Computed values

r2SCAN meta-GGA gives the (10-11) surface of Y2Fe3Ru (space group R-3m) a surface formation energy of 1.69 J m-2.
r2SCAN meta-GGA gives triclinic Au7Sn2C (space group P-1) an enthalpy of formation of -0.01 eV/atom.
r2SCAN+rVV10 gives a (114)-oriented surface of tetragonal Tl5Te2I (space group I4/mcm) a surface formation energy of 0.34 J m-2.
r2SCAN+rVV10 predicts that Sc(AsF6)F2 (space group P-1) has an enthalpy of formation of -3.06 eV/atom.